{"formula": "the gas-phase reaction ZnH(OEt) → ZnH2 + MeCHO", "xc": "ωB97M-V//PBE0-D3(BJ)", "remark": "not checked against measurements", "ΔH_rxn at 298 K [kJ/mol]": 101.1, "ΔG_r at 298 K and 1 bar [kJ/mol]": 62, "ΔG_r at 500 K and 1 bar [kJ/mol]": 33, "ΔG_r at 700 K and 1 bar [kJ/mol]": 5}
{"formula": "gas-phase reaction cyclo[C(CH(CH3)2)CH2CH2CH(CH3)CH2CH] → cyclo[C(CH(CH3)2)CHCH2CH(CH3)CHCH] + H2", "xc": "CCSD(T)//PBE0-D3(BJ)", "remark": "not checked against measurements", "Δ_rH(298 K) [kJ/mol]": 114.1}
{"formula": "gas-phase reaction Se(OMe)2 + H2O → Se(OH)(OMe) + MeOH", "xc": "ωB97M-V//PBE0-D3(BJ)", "remark": "not checked against measurements", "ΔH_rxn at 298 K [kJ/mol]": 13.3, "ΔG_r at 298 K and 1 bar [kJ/mol]": 7, "ΔG_r at 500 K and 1 bar [kJ/mol]": 2, "ΔG_r at 700 K and 1 bar [kJ/mol]": -2}
{"formula": "gas-phase reaction AlH2(iPr-amd) → AlH(iPr-amd) + H", "case": "iPr-amd: N,N'-diisopropylacetamidinate", "xc": "ωB97M-V//PBE0-D3(BJ)", "remark": "not checked against measurements", "Δ_rH(298 K) [kJ/mol]": 376.9}
{"formula": "gas-phase reaction AlMe2(nPr) → AlHMe2 + propene", "xc": "ωB97M(2)//PBE0-D3(BJ)", "remark": "not checked against measurements", "ΔH_rxn at 298 K [kJ/mol]": 110.7}
{"formula": "gas-phase reaction Al(CH3CH(CH2)CH3)F2 → AlHF2 + CH3C(CH2)CH3", "xc": "r2SCAN+rVV10//PBE0-D3(BJ)", "remark": "not checked against measurements", "Δ_rH(298 K) [kJ/mol]": 115.7}
{"formula": "gas-phase reaction In(iPr)3 → InH(iPr)2 + propene", "xc": "CCSD(T)//PBE0-D3(BJ)", "remark": "not checked against measurements", "ΔH_rxn at 298 K [kJ/mol]": 82.3}
{"formula": "the gas-phase protolysis AlCl3 + CH3OH → Al(CH3O)Cl2 + HCl", "xc": "PW6B95-D3(BJ)//ωB97X-D3(BJ)", "Δ_rH(298 K) [kJ/mol]": 15.5}
{"formula": "gas-phase reaction WCl5 + HCOOH → W(HCOO)Cl4 + HCl", "xc": "ωB97M-V//ωB97X-D3(BJ)", "remark": "this method missed its lab check on transition metals' reaction enthalpies; strong spin-orbit coupling is left out", "Δ_rH(298 K) [kJ/mol]": -27.4, "reaction free energy ΔG at 100 °C and 1 bar [kJ/mol]": -16.0, "reaction free energy ΔG at 200 °C and 1 bar [kJ/mol]": -13.4, "reaction free energy ΔG at 300 °C and 1 bar [kJ/mol]": -11.0, "reaction free energy ΔG at 400 °C and 1 bar [kJ/mol]": -8.8}
{"formula": "the gas-phase reaction Mo(N(CH3)2)4 → Mo(N(CH3)2)3(CH3N) + CH3", "xc": "RPBE//PBE0-D3(BJ)", "remark": "not checked against measurements", "Δ_rH(298 K) [kJ/mol]": 119.5}
{"formula": "the gas-phase reaction SeHEt → SeH2 + C2H4", "xc": "CCSD(T)//PBE0-D3(BJ)", "remark": "not checked against measurements", "ΔH_rxn at 298 K [kJ/mol]": 84.1}
{"formula": "gas-phase reaction In(OEt)3 → In(OH)(OEt)2 + C2H4", "xc": "CCSD(T)//PBE0-D3(BJ)", "remark": "not checked against measurements", "ΔH_rxn at 298 K [kJ/mol]": 49.1}
{"formula": "the gas-phase reaction Al(CH3)BrCl → AlBrCl + CH3", "xc": "PBE0-D3(BJ)", "remark": "not checked against measurements", "Δ_rH(298 K) [kJ/mol]": 332.9, "ΔS_reaction (T = 298 K, P = 1 bar) [J/(mol K)]": 148}
{"formula": "gas-phase reaction CH3CH(CH3)NCHCHNH → CH3CHNCHCHNH + CH3", "xc": "r2SCAN-D4//PBE0-D3(BJ)", "Δ_rH(298 K) [kJ/mol]": 252.1}
{"formula": "gas-phase silyl group transfer between TiCl4 and SiH2Cl2 producing Ti(SiHCl2)Cl3 and HCl", "xc": "CCSD(T)//ωB97X-D3(BJ)", "remark": "not checked against measurements", "Δ_rH(298 K) [kJ/mol]": 157.5}
{"formula": "gas-phase reaction Ru(C2H5)Cp(CO)2 → RuCp(CO)2 + C2H5", "xc": "ωB97M(2)//PBE0-D3(BJ)", "remark": "not checked against measurements", "Δ_rH(298 K) [kJ/mol]": 237.1}
{"formula": "the gas-phase reaction MoH2Cp2 + Si(NH2)4 → MoH2(NHSi(NH2)3)Cp + CpH", "case": "second reactant: a molecular model of an amino group; surface modeled: silicon nitride", "xc": "PW6B95-D3(BJ)//ωB97X-D3(BJ)", "remark": "not checked against measurements; the new group bends back onto the metal, which a surface may not allow", "Δ_rH(298 K) [kJ/mol]": 151.8}
{"formula": "gas-phase silyl group transfer between ScBr3 and SiH2Cl2 producing Sc(SiHCl2)Br2 and HBr", "xc": "PBE0-D3(BJ)//ωB97X-D3(BJ)", "remark": "not checked against measurements", "Δ_rH(298 K) [kJ/mol]": 145.7}
{"formula": "gas-phase oxygen transfer Ir(acac)(CO)2 + N2O → IrO(acac)(CO)2 + N2", "case": "acac: acetylacetonate", "xc": "ωB97M-V//ωB97X-D3(BJ)", "remark": "this method missed its lab check on transition metals' reaction enthalpies", "Δ_rH(298 K) [kJ/mol]": 15.5, "reaction free energy ΔG at 100 °C and 1 bar [kJ/mol]": 11.0, "reaction free energy ΔG at 200 °C and 1 bar [kJ/mol]": 9.9, "reaction free energy ΔG at 300 °C and 1 bar [kJ/mol]": 8.8, "reaction free energy ΔG at 400 °C and 1 bar [kJ/mol]": 7.6}
{"formula": "gas-phase reaction [CH3][N]1[SiH]2[N]([CH3])[C]12[CH3] → [CH3][N]1[Si]2[N]([CH3])[C]12[CH3] + H", "xc": "ωB97M(2)//PBE0-D3(BJ)", "remark": "not checked against measurements", "Δ_rH(298 K) [kJ/mol]": 307.5}
{"formula": "gas-phase reaction SiH3N(CH3)2 + HCl → SiH2ClN(CH3)2 + H2", "xc": "ωB97M-V//ωB97X-D3(BJ)", "Δ_rH(298 K) [kJ/mol]": -102.1, "reaction free energy ΔG at 100 °C and 1 bar [kJ/mol]": -90.6, "reaction free energy ΔG at 200 °C and 1 bar [kJ/mol]": -87.4, "reaction free energy ΔG at 300 °C and 1 bar [kJ/mol]": -84.4, "reaction free energy ΔG at 400 °C and 1 bar [kJ/mol]": -81.5}
{"formula": "gas-phase reaction Al(iBu)3 → AlH(iBu)2 + Me2C=CH2", "xc": "r2SCAN-D4//PBE0-D3(BJ)", "remark": "not checked against measurements", "ΔH_rxn at 298 K [kJ/mol]": 107.5}
{"formula": "gas-phase reaction Al(MeCp)(CH3)2 → Al(CH3)2 + MeCp", "xc": "ωB97M-V//PBE0-D3(BJ) in PySCF", "remark": "not checked against measurements", "Δ_rH(298 K) [kJ/mol]": 339.1}
{"formula": "the gas-phase reaction Ta(OMe)5 + H2 → TaH(OMe)4 + MeOH", "xc": "CCSD(T)//PBE0-D3(BJ)", "remark": "not checked against measurements", "ΔH_rxn at 298 K [kJ/mol]": 126.0}
{"formula": "gas-phase reaction SiF3N(CH3)2 → SiF3N(CH2)(CH3) + H", "xc": "ωB97M(2)//PBE0-D3(BJ)", "remark": "not checked against measurements", "Δ_rH(298 K) [kJ/mol]": 394.1}
{"formula": "the gas-phase reaction MoO2Br2 → MoO2Br + Br", "xc": "r2SCAN-D4//PBE0-D3(BJ)", "remark": "not checked against measurements", "Δ_rH(298 K) [kJ/mol]": 367.2}
{"formula": "the gas-phase addition MoO2Br2 + SiH2Cl2 → MoO(SiH2ClO)Br2Cl", "xc": "PBE0-D3(BJ)//ωB97X-D3(BJ)", "remark": "not checked against measurements", "Δ_rH(298 K) [kJ/mol]": -20.3}
{"formula": "gas-phase oxidative addition MoCp(CO)(NO) + H2 → MoH2Cp(CO)(NO)", "xc": "ωB97M-V//ωB97X-D3(BJ) (ωB97X-V for some structures)", "remark": "this method missed its lab check on transition metals' reaction enthalpies; a species has a lower, rearranged form; a species is a high-lying quintet, not what would really form", "Δ_rH(298 K) [kJ/mol]": 158.4, "reaction free energy ΔG at 100 °C and 1 bar [kJ/mol]": 190.9, "reaction free energy ΔG at 200 °C and 1 bar [kJ/mol]": 199.9, "reaction free energy ΔG at 300 °C and 1 bar [kJ/mol]": 209.0, "reaction free energy ΔG at 400 °C and 1 bar [kJ/mol]": 218.1}
{"formula": "gas-phase reaction Ir(acac)(CO)2 → Ir(CO)2 + acac", "case": "acac: acetylacetonate", "xc": "optB88-vdW//PBE0-D3(BJ)", "remark": "not checked against measurements; spin-orbit coupling is treated only roughly", "Δ_rH(298 K) [kJ/mol]": 437.6}
{"formula": "gas-phase silylation IrCp(CO)2 + SiH4 → Ir(SiH3)(CO)2 + CpH", "xc": "CCSD(T)//ωB97X-D3(BJ)", "remark": "not checked against measurements", "Δ_rH(298 K) [kJ/mol]": 156.3}
{"formula": "gas-phase reaction HfI4 + SiCl(OSiH3)3 → HfClI3 + SiI(OSiH3)3", "case": "second reactant: a molecular model of a chloride; surface modeled: silica", "xc": "PBE0-D3(BJ)//ωB97X-D3(BJ)", "remark": "not checked against measurements", "Δ_rH(298 K) [kJ/mol]": 5.1}
{"formula": "the gas-phase reaction SnCl3(NiPr2) → SnCl3(NHiPr) + propene", "xc": "ωB97M-V//PBE0-D3(BJ)", "remark": "not checked against measurements", "ΔH_rxn at 298 K [kJ/mol]": 66.9, "ΔG_r at 298 K and 1 bar [kJ/mol]": 11, "ΔG_r at 500 K and 1 bar [kJ/mol]": -28, "ΔG_r at 700 K and 1 bar [kJ/mol]": -67}